Formula & System & Theory & Remark & Average first-shell coordination of W by Ru & Mean number of tungsten atoms coordinating each W atom \\
\hline
amorphous form of Ru46W28N26 & nonmagnetic calculation, bond cutoff 0.45 Å above the sum of the covalent radii & r2SCAN & a learned potential made the glass & 7.18 & 4.00 \\